Simulation summary

RPBE on rescaled rev-vdW-DF2 geometries run on H in place of one Al atom in the top plane of the Al-terminated NiAl(100) surface, H sits at the side of the vacancy, whose formation is included (remark: the same calculation in rev-vdW-DF2 missed its lab check on pure metals; metastable, as the impurity lies lower away from the site) finished: segregation energy (from the like site 5.7 Å deep, negative if this site is favored) = -1.79 eV
r²SCAN run on titanium (space group P63/mmc), Ti-site Ir at the energy barrier top for 1/3[-12-10] shear on (10-10) (remark: not checked against measurements; the reference site may not be converged; this method probably overstates the magnetism) finished: segregation energy (on the site nearest the fault plane, negative if bound) = -0.429 eV, segregation energy (on the lowest site near the fault, negative if bound) = -0.666 eV